First-principles data

- fluoroperovskite cesium calcium fluoride: r2SCAN meta-GGA E_f -3.7 eV atom⁻¹
- G-lanthanum disilicate: HSE06 hybrid DFT E_f -3.4 eV atom⁻¹
- ordered Rb0.75Na0.25Pb (space group #63): r2SCAN meta-GGA E_f -0.4 eV atom⁻¹
- Dy3WO6(BO3) (space group P63): r2SCAN meta-GGA E_f -3.4 eV atom⁻¹
- NiAl31Bi16Sb16 (space group #5): r²SCAN+rVV10 E_f -0.1 eV atom⁻¹
- TbNiGe2 (space group #63): revTPSS E_f -0.8 eV atom⁻¹
- HfNbSn (space group #139): r2SCAN meta-GGA E_f -0.3 eV atom⁻¹
- InSnCl3 (space group #148): rev-vdW-DF2 E_f -1.1 eV atom⁻¹